1. BiMg2GaN4 (space group Pmn21): r²SCAN density 5.90 g/cm³, energy above competing phases 229 meV/atom, cohesive energy 3.78 eV/atom
2. orthorhombic GaPdY (space group Pnma, orthorhombic): r2SCAN+rVV10 density 7.58 g/cm³, energy above competing phases -46 meV/atom, cohesive energy 4.89 eV/atom, states at Fermi level 0.55 per eV per atom
3. Y3ONS2 (space group C2/m): r²SCAN density 4.41 g/cm³, energy above competing phases 7 meV/atom, cohesive energy 6.39 eV/atom
4. hexagonal Al₃RuHf₂ (space group P6₃/mmc, hexagonal): r²SCAN density 8.94 g/cm³, energy above competing phases -21 meV/atom, cohesive energy 5.62 eV/atom, states at Fermi level 0.58 per eV per atom
5. orthorhombic RhCaO₄ (space group Pbcn, orthorhombic): r²SCAN density 4.27 g/cm³, cohesive energy 4.63 eV/atom
6. sinhalite (AlMgBO₄): r2SCAN+rVV10 density 3.48 g/cm³, energy above competing phases -16 meV/atom, cohesive energy 6.40 eV/atom; vs experimental value: density 3.48 g/cm³ (sinhalite, single crystal)
7. trigonal La₃TeS₂ (space group P3̄m1, trigonal): r2SCAN+rVV10 density 6.04 g/cm³, energy above competing phases 18 meV/atom, cohesive energy 5.80 eV/atom, states at Fermi level 0.54 per eV per atom
8. TiPt5P (space group P4/mmm): r²SCAN density 16.46 g/cm³, energy above competing phases 4 meV/atom, cohesive energy 5.92 eV/atom, states at Fermi level 0.51 per eV per atom
9. beta-ThNa₂F₆: r²SCAN density 5.56 g/cm³, energy above competing phases -33 meV/atom, cohesive energy 5.31 eV/atom
10. trigonal Sn₂Mg₆Ge (space group P3̄m1, trigonal): r²SCAN density 3.46 g/cm³, energy above competing phases 14 meV/atom, cohesive energy 2.57 eV/atom
11. cubic BiGd (space group Fm3̄m, cubic): r²SCAN density 9.36 g/cm³, energy above competing phases -208 meV/atom, cohesive energy 4.24 eV/atom, states at Fermi level 0.11 per eV per atom
12. orthorhombic CdSr₂P₂ (space group Cmc2₁, orthorhombic): r2SCAN+rVV10 density 4.35 g/cm³, energy above competing phases -65 meV/atom, cohesive energy 3.56 eV/atom